r2SCAN+rVV10 predicts that AsH3 adsorbed on bare Ir(111) (coverage 0.98 per nm², intact) (remark: at best metastable, as a reacted form is lower in r2SCAN+rVV10) has a d_min(As_ads-Ir_surf) of 2.37 angstrom and a largest As-H bond length change upon adsorption of -0.012 angstrom.